First-principles data

## Li2HgSiSe4 (I-42m), neutral Li vacancy, 32-atom cell
TM results
remark: doubtful
net spin moment of the cell: 0.339 μB
largest spin moment on one atom: 0.040 μB

## CoTeI, neutral Te-on-I antisite defect (TeI) in a sheet, simulation box of 36 atoms
r²SCAN+rVV10 results
remark: doubtful: the moment doesn't fit the electron count, so bands are partly filled on this k-mesh
net spin moment of the cell: 2.567 μB
largest spin moment on one atom: 0.515 μB

## Cr2ZrBa3O9 (P-3m1), neutral interstitial H (H_i), simulation box of 30 atoms
HISS results
net spin moment of the cell: 9 μB
largest spin moment on one atom: 2.281 μB

## LuFr3F6 (I4/m), neutral vacant F site (VF) (6-fold site), simulation box of 30 atoms
r2SCAN results
remark: doubtful
net spin moment of the cell: 0.111 μB
largest spin moment on one atom: 0.004 μB

## β-KP2BiSe6, Sn at the Bi position (SnBi), 1 out of 4
BEEF-vdW results
net spin moment of the cell: 0.999 μB
largest spin moment on one atom: 0.145 μB

## cerium disulfide (CeS2) (P4/nmm), P at the S position (PS) (8-fold site), 1 out of 16
MGGAC results
remark: doubtful: the cells may be in different spin or electronic states, so their differences needn't come from the stated change
net spin moment of the cell: 5.445 μB

## Cd4Zn4S5Te3 (P3m1), Br substituting for S (site 5 of 5), 1 in 15
LDA results
remark: doubtful
net spin moment of the cell: 0.079 μB
largest spin moment on one atom: 0.007 μB

## RbZn4As3 (P4/mmm), neutral As vacancy (8-fold site), 32-atom cell
WC results
remark: doubtful
net spin moment of the cell: 0.000 μB
largest spin moment on one atom: 0.000 μB

## kosmochlor (CrNaSi2O6), neutral vacant Na site (VNa), simulation box of 40 atoms
r2SCAN results
net spin moment of the cell: 11 μB
largest spin moment on one atom: 2.487 μB

## Ga2Zn3Ge3N8 (P-4), neutral vacant Ge site (VGe) (site 2 of 2), simulation box of 32 atoms
PBEsol results
remark: doubtful: the moment doesn't fit the electron count, so bands are partly filled on this k-mesh
net spin moment of the cell: 2.913 μB
largest spin moment on one atom: 0.428 μB

## 1T-titanium(IV) sulfide (P-3m1), Mo at the Ti position (MoTi), 1 out of 9
LDA results
remark: doubtful
net spin moment of the cell: 0.419 μB
largest spin moment on one atom: 0.182 μB

## AlIn6P6Sb (R3m), neutral vacant In site (VIn) (site 3 of 6), simulation box of 42 atoms
PBE0 results
remark: doubtful
net spin moment of the cell: 0.500 μB
largest spin moment on one atom: 0.072 μB

## BaPbO3 (Imma), N substituting for O (5-fold site), 1 in 18
r2SCAN results
net spin moment of the cell: 1 μB
largest spin moment on one atom: 0.863 μB

## lanthanum zirconium oxide pyrochlore, Ti at the La position (TiLa), 1 out of 8
r2SCAN results
net spin moment of the cell: 1 μB
largest spin moment on one atom: 0.673 μB

## double perovskite Sr2AlTaO6 (Fm-3m), Bi substituting for Sr, 1 in 8
AM05 results
net spin moment of the cell: 0.998 μB
largest spin moment on one atom: 0.415 μB

## Al2B5N7 (Cm), neutral vacant N site (VN) (site 1 of 4), simulation box of 70 atoms
AK13 results
net spin moment of the cell: 1 μB
largest spin moment on one atom: 0.234 μB

## CaMgSbI, Bi substituting for Ca in a sheet, 1 in 8
PBEsol results
remark: doubtful: the moment doesn't fit the electron count, so bands are partly filled on this k-mesh
net spin moment of the cell: 0.556 μB
largest spin moment on one atom: 0.170 μB

## wolframite-type magnesium tungsten oxide (P2/c), Ni at the Mg position (NiMg), 1 out of 8
PBEsol results
net spin moment of the cell: 2 μB
largest spin moment on one atom: 1.535 μB

## nickel dichloride (NiCl2) (P6_3mc), S at the Cl position (SCl) (site 2 of 2), 1 out of 16
r²SCAN+rVV10 results
net spin moment of the cell: 15 μB
largest spin moment on one atom: 1.592 μB

## M'-YTaO4 (P2/c), Ru substituting for Ta, 1 in 4
r2SCAN results
net spin moment of the cell: 3 μB

## chalcopyrite magnesium silicon diphosphide, Au at the Mg position (AuMg), 1 out of 16
r2SCAN results
net spin moment of the cell: 1 μB
largest spin moment on one atom: 0.170 μB

## MnTaTe2, neutral vacant Te site (VTe) (4-fold site) in a sheet, simulation box of 32 atoms
HSEsol results
remark: doubtful: the k-mesh, or the interpolation on it, may be too coarse
net spin moment of the cell: 19.97 μB

## titania(B), vanadium at the Ti position (5-fold site), 1 out of 12
r2SCAN results
net spin moment of the cell: 1 μB
largest spin moment on one atom: 0.752 μB

## 6H-Ta2SrBa3O9, neutral Sr-on-Ta antisite defect (SrTa), simulation box of 30 atoms
PBEsol results
net spin moment of the cell: 3 μB
largest spin moment on one atom: 0.536 μB

## ordered Si0.5Ge0.5 (P-6m2), neutral vacant Ge site (VGe) (site 2 of 3), simulation box of 36 atoms
SCAN results
remark: doubtful: the moment doesn't fit the electron count, so bands are partly filled on this k-mesh
net spin moment of the cell: 0.765 μB
largest spin moment on one atom: 0.151 μB

## BiTaO4 (P-1), Hf substituting for Bi (site 2 of 2), 1 in 4
LDA results
remark: doubtful
net spin moment of the cell: 0.002 μB
largest spin moment on one atom: 0.000 μB

## Zr3S4Se2 (P-3m1), neutral vacant S site (VS) (site 1 of 2), simulation box of 36 atoms
r²SCAN+D3(BJ) results
remark: doubtful: the moment doesn't fit the electron count, so bands are partly filled on this k-mesh
net spin moment of the cell: 1.857 μB
largest spin moment on one atom: 0.239 μB

## Ba2LaTaO6 (R-3), Li substituting for Ta, 1 in 4
N12 results
net spin moment of the cell: 3.999 μB
largest spin moment on one atom: 0.448 μB

## zircon-type lanthanum orthovanadate, Ce at the vanadium position (Ce_V), 1 out of 6
PBEsol results
remark: doubtful
net spin moment of the cell: 0.778 μB
largest spin moment on one atom: 0.142 μB

## stishovite (silicon dioxide) (P4_2/mnm), Re at the Si position (ReSi), 1 out of 16
LDA results
net spin moment of the cell: 1 μB
largest spin moment on one atom: 0.408 μB

## VBiZn2O6 (P-1), P at the O position (P_O) (site 1 of 6), 1 out of 24
r2SCAN results
net spin moment of the cell: 1 μB
largest spin moment on one atom: 0.386 μB

## ordered Ga0.4Al0.6As (C2), neutral vacant Al site (VAl) (site 1 of 2), simulation box of 40 atoms
r2SCAN results
net spin moment of the cell: 3 μB
largest spin moment on one atom: 0.318 μB